First-principles data

Crystal & Space group & Theory & Formation energy [eV per atom] \\
\hline
yttrium oxysulfate & I$\bar{4}$2m & r2SCAN & -2.9 \\
LiLaSn & Pnma & PBEsol & -0.7 \\